According to LAK ΔSCF on r2SCAN geometries, an In atom (with a share of the trapped electrons; neighbours O at 2.10, 2.15 and 2.17 Å; nearest metal In at 2.78 Å; 1.88 Å from the defect) at an O vacancy holding one H (charge -1; as H on metal; the missing O was bonded to 3 In; nearest metals In at 1.7 Å, In at 1.9 Å, In at 2.2 Å, In at 3.3 Å and In at 3.7 Å) in a-In-Zn-O (cation ratio In:Zn = 2:1) (remark: not checked against measurements; a learned potential made the glass; it may ionize in a larger cell; metals trap two of the electrons, and in HSE06 such forms are almost never as stable as charge +1; without the cell's charged background, about 0.2 eV higher per unit of positive charge) has a core-level In 3d binding-energy shift (relative to its element's mean in the defect-free film) of -0.24 eV.
At the HSE06 (relaxed in HSE06) level, F on O's site in amorphous In-Ga oxide (In:Ga = 1:1) (at an O site originally bonded to Ga at 1.89 Å, Ga at 1.92 Å, In at 2.16 Å, Ga at 2.20 Å) (remark: a learned potential made the glass; not checked against measurements; one site in one model) shows a Fermi level, counted upwards from the conduction band minimum, at which the ion takes two electrons and parts into a neutral O vacancy and a distant ion (charge +1) of 0.50 eV.
According to r2SCAN+rVV10, single Sr atom on freestanding 1H-MoTe2 monolayer with one Te vacancy in the top Te layer (adsorbed from below) has a Bader charge of Sr of 1.46 e, a Hirshfeld moment of Sr of 0.01 μB, a net spin moment of 2 μB and a shortest Sr-Te distance of 3.08 Å.
At the HSE06 on r2SCAN geometries level, an O atom (bonded to 3 Ga; 3.80 Å from the defect) at an O vacancy holding one H (charge +1; as H on metal; the missing O was bonded to 2 Ga and 1 Zn; nearest metals Ga at 2.1 Å, Zn at 2.3 Å, Ga at 2.4 Å, Ga at 3.0 Å and Zn at 3.2 Å) in a-Ga-Zn-O (cation ratio Ga:Zn = 1:2) (remark: such values missed their lab check; a learned potential made the glass; includes a lasting rearrangement of the glass) shows a quadrupole coupling C_Q of ¹⁷O of 4.73 MHz.